The (101̄0) surface of TiRhAs [P6̄2m] (slab thickness = 11.1 Å) was studied in r²SCAN+SOC, where its computed electronic band gap equals 0.00 eV.